La6CoRh2Au (space group R3, rhombohedral) | r²SCAN | absorption cross section per particle volume (C_abs/V) for a small sphere immersed in water, 400 to 700 nm: 17 μm²/μm³ | absorption cross section per particle volume (C_abs/V) for a small sphere immersed in water, 700 to 1350 nm: 5.5 μm²/μm³
TaCuZn (space group I4mm) | r²SCAN | Ta 5d electron count per atom (filled states): 4.4 | centroid of the occupied Ta 5d PDOS (EF = 0): -2.09 eV | Cu 3d electron count per atom (filled states): 9.7 | centroid of the occupied Cu 3d PDOS (EF = 0): -3.30 eV | Zn 3d electron count per atom (filled states): 9.9 | centroid of the occupied Zn 3d PDOS (EF = 0): -7.38 eV